Simulation summary

We ran PET-OMat-S (machine-learned potential) on tetragonal Ag₂Pd₅Se (#107) (at the lattice parameters of Pd₅Ag₂Te) and found that its bulk modulus K is 95 GPa.
When orthorhombic Al₂Mo₃Nb₃ (#71) is calculated with MACE-MPA-0 (machine-learned potential), the bulk modulus K is 197 GPa.